DFT results

r2SCAN run on K2Li2TiS4 (#132) finished: minimum Ti–S interatomic distance = 2.26 Å, minimum Li–S interatomic distance = 2.44 Å, minimum K–S interatomic distance = 3.41 Å
r²SCAN+U run on Na2Fe(SO4)2·4H2O (P21/c) finished: minimum H–O interatomic distance = 0.98 Å, minimum S–O interatomic distance = 1.46 Å, minimum Fe–O interatomic distance = 2.10 Å, minimum Na–O interatomic distance = 2.35 Å
r²SCAN+rVV10 run on CsCu2OsCl8 (#12) finished: minimum Cu–Cl interatomic distance = 2.22 Å, minimum Os–Cl interatomic distance = 2.29 Å, minimum Cs–Cl interatomic distance = 3.43 Å
r2SCAN run on V3Cr (#166) finished: V–V nearest-neighbor distance = 2.52 Å, minimum V–Cr interatomic distance = 2.53 Å
r2SCAN run on RaGa2SiS6 (#1) finished: minimum Si–S interatomic distance = 2.12 Å, minimum Ga–S interatomic distance = 2.24 Å, minimum Ra–S interatomic distance = 3.51 Å
r2SCAN run on SrAgGa3 (#63) finished: minimum Ag–Ga interatomic distance = 2.61 Å, Ga–Ga nearest-neighbor distance = 2.62 Å, minimum Sr–Ga interatomic distance = 3.27 Å
r2SCAN run on CuZn2Ga (#59) finished: minimum Cu–Zn interatomic distance = 2.56 Å, minimum Cu–Ga interatomic distance = 2.66 Å
r²SCAN+rVV10 run on Sn6AsTe3S2 (#12) finished: minimum Sn–As interatomic distance = 2.89 Å, minimum Sn–S interatomic distance = 2.89 Å, minimum Sn–Te interatomic distance = 3.08 Å
r²SCAN+rVV10 run on K2CdBr4 (#4) finished: minimum Cd–Br interatomic distance = 2.59 Å, minimum K–Br interatomic distance = 3.27 Å
r2SCAN run on CeNpSbN2 (I4mm) finished: minimum Np–N interatomic distance = 2.22 Å, minimum Ce–N interatomic distance = 2.29 Å, minimum Np–Sb interatomic distance = 3.48 Å
r²SCAN+rVV10 run on Cs2Bi2MnS5 (Pnma) finished: minimum Mn–S interatomic distance = 2.41 Å, minimum Bi–S interatomic distance = 2.63 Å, minimum Cs–S interatomic distance = 3.41 Å
r2SCAN run on Y4SeS2 (#166) finished: minimum Y–S interatomic distance = 2.71 Å, minimum Y–Se interatomic distance = 2.92 Å
r2SCAN run on half-Heusler TiRhSb (F-43m) finished: minimum Rh–Sb interatomic distance = 2.64 Å, minimum Ti–Rh interatomic distance = 2.64 Å
r²SCAN+rVV10 run on Pr3MnBi5 (#193) finished: minimum Mn–Bi interatomic distance = 2.96 Å, Bi–Bi nearest-neighbor distance = 3.23 Å, minimum Pr–Bi interatomic distance = 3.24 Å
r2SCAN run on Ca2BiSnO6 (#146) finished: minimum Sn–O interatomic distance = 2.05 Å, minimum Bi–O interatomic distance = 2.18 Å, minimum Ca–O interatomic distance = 2.32 Å
r2SCAN run on Zr2Bi (#63) finished: minimum Zr–Bi interatomic distance = 3.05 Å